Simulation summary

AM05 predicts that the Co$_\text{Ru}$ defect (next to 7 Ru and 6 Si) in Ru$_{5}$Si$_{3}$ (space group Pbam) (sublattice concentration 1/20) has a density of states within about 0.4 eV of the Fermi level of 0.776 states/eV per atom.